First-principles data

Calculations on tetragonal CdMgGe2P4 (space group I-4, no. 82) with r2SCAN meta-GGA yield a lattice contribution to the thermal conductivity at 300 K, maximized over direction (Boltzmann equation, r2SCAN functional) of 13.89 W/mK. With r2SCAN meta-GGA, we obtain for Pm6CdIn5 (space group Immm) a formation energy from the elements of -0.60 eV/atom.